{"compound": "GdFe2", "space_group": "Fd-3m", "system": "neutral Fe-on-Gd antisite, 24-atom cell, Fe-rich", "method": "PET-OMat-S (machine-learned potential)", "defect formation enthalpy ΔHf [eV]": 1.0}
{"compound": "La₂AsTe", "space_group": "P4/mmm", "system": "neutral As-on-Te antisite defect (AsTe), 32-atom host supercell, chemical potentials taken from the elemental phases", "method": "r2SCAN+SOC", "remark": "doubtful: it includes the strain energy of another functional's geometry", "defect formation enthalpy ΔHf [eV]": -0.4}
{"compound": "Ti₆C₅O", "space_group": "C2/m", "system": "neutral C vacancy (VC) (site 3 of 3), 36-atom host supercell, chemical potentials taken from the elemental phases", "method": "r2SCAN", "defect formation enthalpy ΔHf [eV]": 1.3}
{"compound": "Sr6AuN", "space_group": "C2/m", "system": "neutral Sr vacancy (9-fold site), 32-atom cell, from the pure elements", "method": "PET-OMat-S (machine-learned potential)", "defect formation enthalpy ΔHf [eV]": 1.0}
{"compound": "LaTaN2O", "space_group": "Pmc21", "system": "neutral Ta vacancy, 40-atom cell, from the pure elements", "method": "PBEsol", "defect formation enthalpy ΔHf [eV]": 13.2}
{"compound": "Pt₃SnSeS₇", "space_group": "Cm", "system": "neutral S vacancy (VS) (site 4 of 7), 24-atom host supercell, chemical potentials taken from the elemental phases", "method": "r2SCAN+D3(BJ)", "defect formation enthalpy ΔHf [eV]": 2.4}
{"compound": "YZnPS", "system": "neutral P-on-S antisite defect (PS) in a sheet, 32-atom host supercell, chemical potentials taken from the elemental phases", "method": "PET-OMat-S (machine-learned potential)", "defect formation enthalpy ΔHf [eV]": 3.1}
{"compound": "Zr₄C₂SbS", "space_group": "P6̄m2", "system": "neutral Zr vacancy (VZr) (site 2 of 2), 32-atom host supercell, chemical potentials taken from the elemental phases", "method": "LDA", "remark": "doubtful: it includes the strain energy of another functional's geometry", "defect formation enthalpy ΔHf [eV]": 4.7}
{"compound": "NaMnSi₂O₆ clinopyroxene", "system": "neutral Na vacancy (VNa), 40-atom host supercell, chemical potentials taken from the elemental phases", "method": "r2SCAN+rVV10", "defect formation enthalpy ΔHf [eV]": 3.7}
{"compound": "MgRhNiIn", "space_group": "F-43m", "system": "neutral H interstitial, 32-atom cell, from the pure elements", "method": "MACE-MPA-0 (machine-learned potential)", "defect formation enthalpy ΔHf [eV]": 0.1}
{"compound": "NbIrNi₄", "space_group": "F4̄3m", "system": "neutral Ir-on-Nb antisite defect (IrNb), 24-atom host supercell, chemical potentials taken from the elemental phases", "method": "r2SCAN", "remark": "doubtful: it includes the strain energy of another functional's geometry", "defect formation enthalpy ΔHf [eV]": 2.0}
{"compound": "Co3C2Se2O10", "space_group": "C2/m", "system": "neutral Co-on-Se antisite, 34-atom cell, from the pure elements", "method": "AM05", "remark": "doubtful: it includes the strain energy of another functional's geometry", "defect formation enthalpy ΔHf [eV]": 0.5}
{"compound": "NbV₂Ga₂", "space_group": "P4/mbm", "system": "neutral Ga vacancy (Vac_Ga), 30-atom host supercell, chemical potentials taken from the elemental phases", "method": "r2SCAN", "defect formation enthalpy ΔHf [eV]": 3.2}
{"compound": "TaVW₄Mo₂", "space_group": "P4̄m2", "system": "neutral Ta-on-vanadium antisite defect (Ta_V), 32-atom host supercell, chemical potentials taken from the elemental phases", "method": "PET-MAD-S 1.6 (machine-learned potential)", "defect formation enthalpy ΔHf [eV]": 0.1}
{"compound": "RuAsP", "space_group": "P2/m", "system": "neutral As vacancy, 24-atom cell, from the pure elements", "method": "HSE06", "remark": "doubtful: it includes the strain energy of another functional's geometry", "defect formation enthalpy ΔHf [eV]": 3.8}
{"compound": "CsRb₂IrO₄", "space_group": "I4̄m2", "system": "neutral O vacancy (VO), 32-atom host supercell, chemical potentials taken from the elemental phases", "method": "vdW-DF-C09", "remark": "doubtful: it includes the strain energy of another functional's geometry", "defect formation enthalpy ΔHf [eV]": 2.4}
{"compound": "YCu₃O₄", "space_group": "Pm3̄n", "system": "neutral Cu vacancy (VCu), 32-atom host supercell, chemical potentials taken from the elemental phases", "method": "MACE-MPA-0 (machine-learned potential)", "defect formation enthalpy ΔHf [eV]": 0.2}
{"compound": "Mg₂ScZn₉", "space_group": "C2/m", "system": "neutral B at an interstitial site (Bᵢ), 36-atom host supercell, chemical potentials taken from the elemental phases", "method": "TM", "remark": "doubtful: it includes the strain energy of another functional's geometry", "defect formation enthalpy ΔHf [eV]": 2.2}
{"compound": "Hf₂Zr₃C₂N₃", "space_group": "Cm", "system": "neutral C vacancy (VC) (next to 6 Zr), 30-atom host supercell, chemical potentials taken from the elemental phases", "method": "HSE06", "remark": "doubtful: it includes the strain energy of another functional's geometry", "defect formation enthalpy ΔHf [eV]": 1.8}
{"compound": "ScSb₃Se₄Te₂", "space_group": "P1", "system": "neutral Sb vacancy (VSb) (site 3 of 3), 30-atom host supercell, chemical potentials taken from the elemental phases", "method": "r2SCAN+rVV10", "remark": "doubtful: it includes the strain energy of another functional's geometry", "defect formation enthalpy ΔHf [eV]": 1.8}
{"compound": "MgFe₂", "space_group": "Fd3̄m", "system": "neutral Mg vacancy (VMg), supercell of 24 atoms, under magnesium-rich conditions", "method": "PBEsol", "defect formation enthalpy ΔHf [eV]": 2.7}
{"compound": "NbCo4Al5", "space_group": "P4/mmm", "system": "neutral Co-on-Al antisite (site 1 of 3), 40-atom cell, from the pure elements", "method": "PET-OMat-S (machine-learned potential)", "defect formation enthalpy ΔHf [eV]": 1.8}
{"compound": "FrLiPo", "space_group": "P4/nmm", "system": "neutral Fr vacancy (VFr), 24-atom host supercell, chemical potentials taken from the elemental phases", "method": "r2SCAN+D4", "defect formation enthalpy ΔHf [eV]": 2.6}
{"compound": "Ca2AgIn8", "space_group": "P4/mmm", "system": "neutral Ca vacancy, 33-atom cell, from the pure elements", "method": "r2SCAN", "defect formation enthalpy ΔHf [eV]": 1.8}